First-principles data

Within HSE06, Ga6Al2AsSb7 (Cm) is found to have a computed widest gap near the Fermi level of 0.780 eV and a computed gap between filled and empty levels of 0.780 eV.

Within LDA, Ca4GeP (P4/mmm) is found to have a density of states within about 0.4 eV of the Fermi level of 0.401 states/eV per atom.

Within LDA, a neutral Cs vacancy in Cs2NaBiCl6 (Fm-3m) (30-atom cell, from the pure elements) (remark: doubtful: it includes the strain energy of another functional's geometry) is found to have a formation energy of 5.6 eV.

Va_{O}^{×} (site 2 of 3) in beta-nickel diphosphate (33-atom simulation cell, with respect to the elemental phases) was studied in PBEsol (remark: not the ground state), where its formation energy equals 4.1 eV.

Within HSE06, the (001) surface of In2VO5 (Cmcm) (10.3 Å film) is found to have a computed band gap of 2.5 eV.

Va_{Sc}^{×} in O4SbSc (C2/c) (supercell size: 24 atoms) was studied in DD-RSH-CAM (remark: doubtful), where its computed widest gap near the Fermi level equals 1.401 eV.

Within r2SCAN, Co_{Se}^{×} in CoSe2Ti6 (P31m) (27-atom simulation cell, with respect to the elemental phases) is found to have a formation energy of 3.0 eV.

Within r²SCAN+SOC, Sc_{Ca} in CaGaSiSr (Amm2) (on 1 of 7 sublattice sites) is found to have a density of states within about 0.4 eV of the Fermi level of 0.351 states/eV per atom.

Te_{B} (6-fold site) in α-elemental boron (on 1 of 48 sublattice sites) was studied in TASK, where its computed gap between filled and empty levels equals 0.000 eV.

Within r2SCAN, a vanadium substitutional on Zn in spinel zinc gallium oxide (Fd-3m) (on 1 of 4 sublattice sites) (remark: doubtful: the run may have ended in a false, metastable or unconverged electronic or spin state) is found to have a substitution energy of 0.5 eV.

ordered PtGe0.5Sn0.5 (Pmmn) was studied in r2SCAN, where its density of states within about 0.2 eV of the Fermi level equals 0.340 states/eV per atom.

The (010) surface plane of CdMg2S2Se (Cmc21) (d_slab = 10.7 Å) was studied in HSE06, where its electron affinity equals 3.4 eV.